First-principles data

crystal & symmetry & system & functional & remark & result \\
\hline
zincite (zinc oxide) & - & Ga substitutional on Zn paired with a Li substitutional on Zn, charge 0, atom: O with 1 Ga at 1.84 Å, 2 Zn at 1.98 Å and 1 Li at 2.06 Å, 1.8 Å from the defect & r2SCAN & - & net Bader charge on O in the ground state -1.30 e; change in O Bader charge relative to the perfect crystal -0.03 e \\
amorphous SiO2 with 4.1 Si-CH3 per nm² & - & O atom (in a molecule with no bond to the surface; bonded to C and Hf) of intact adsorbed Hf(MeCp)2Me(OMe), coverage 0.69 per nm² & r²SCAN on r²SCAN+rVV10 geometries & one small patch, and a learned potential made the glass & net Bader charge of the oxygen atom in the ground state -1.20 e; final-state Bader charge of O, including the core-hole charge -0.70 e; core-hole-induced increase in the adsorbate's Bader electron count (overestimates CT) 0.04 \\
monoclinic zirconia & P21/c & F at an interstitial site paired with H at an interstitial site, charge 0 & r2SCAN & - & Bader partial charge q on one oxygen atom lying 0.7 Å from the defect center -1.34 e; Bader partial charge q on one zirconium atom lying 1.9 Å from the defect center 2.69 e; Bader partial charge q on one zirconium atom lying 2.1 Å from the defect center 2.68 e; Bader partial charge q on one oxygen atom lying 2.3 Å from the defect center -1.35 e; Bader partial charge q on one zirconium atom lying 2.5 Å from the defect center 2.65 e; Bader partial charge q on one oxygen atom lying 2.9 Å from the defect center -1.36 e \\
sandwich of non-crystalline Al2O3 between TaN(001) slabs (oxygen content raised by 4.8 atoms per nm²) & - & O atom (bonded to 1 Al at 1.73 Å and 1 Ta at 1.85 Å with an angle of 129°; 1.9 Å into the amorphous Al2O3 from the electrode's outer plane) in a stack & r2SCAN & one small model of the interface; the stack has a lower, rebuilt form & ground-state net Bader charge on the oxygen atom -1.35 e; number of electrons gained by the core-ionized atom in bands within ~1 eV of EF 0.00 \\